| Crystal | Symmetry | Theory | Remark | Largest atom-resolved magnetic moment [Bohr magnetons] | J_s [T] | Magnitude of the spin polarization at the Fermi level [%] | Magnetic energy difference ΔE = E_other − E_FM (lowest-energy other order) [meV per magnetic atom] |
|---|---|---|---|---|---|---|---|
| WFe2Be | Fm-3m, #225 | r²SCAN | the magnetic order is undecided | 2.02 | 0.00 | 0.00 | -3 |